First-principles data

According to GGA-PBEsol, CuBe2 (Fd-3m) (remark: not checked against measurements) has a product ρλ of resistivity and mean free path (constant mean free path) of 13.3 ×10⁻¹⁶ Ω m².

According to LAK on r²SCAN geometries, a Zn atom (bonded to 3 O; 3.51 Å from the defect) at an O vacancy (charge 0; the missing O was bonded to 2 In and 1 Zn; nearest metals Zn at 1.7 Å, In at 1.8 Å, In at 2.2 Å, Zn at 2.7 Å and Zn at 3.1 Å) in amorphous form of InGaZnO₄ (remark: such values missed their lab check; a learned potential made the glass) has a quadrupole coupling C_Q of ⁶⁷Zn of 53.3 MHz.

At the ωB97M-V/C-PCM//B3LYP-D4 level, the aqueous oxidation of the Si-Si bond of Si(SiH3)2(OH)-SiH3 (a cluster model of silicon) by H2O2 with F⁻ (3 further explicit waters, etchant at 1 mol/L, its parts already together, multistep oxidation) (remark: this method missed its lab check) shows a Gibbs energy of the reactant complex relative to the separated reactants (25 °C) of 12.2 kJ/mol, a Gibbs energy of the first transition state relative to the separated reactants (Si-O forms and H transfer, 25 °C) of 62.6 kJ/mol, a Gibbs energy of the intermediate relative to the separated reactants (with the bond whole, 25 °C) of 60.3 kJ/mol, a Gibbs energy of the second transition state relative to the separated reactants (Si-O forms, Si-Si breaks, O-O breaks and H transfer, 25 °C) of 69.1 kJ/mol and a Gibbs energy of the product complex relative to the separated reactants (25 °C) of -503.7 kJ/mol.

According to scalar-relativistic r²SCAN, a pair of neutral C and Tl atoms in vacuum (lowest-energy electronic solution found, interaction potential in units of the bare nucleus–nucleus Coulomb energy) (remark: not checked against measurements) has a screening function (0.5 Å apart) of 0.0566, a screening function (0.6 Å apart) of 0.0382 and a screening function (0.7 Å apart) of 0.0258.